Computed values

CsPtO₆I in P312 by DFT (PBEsol) => ρ_calc 5.769 g/cc, cell length c 6.755 Å, average Cs-site bond length (6 nearest neighbors) 2.999 Å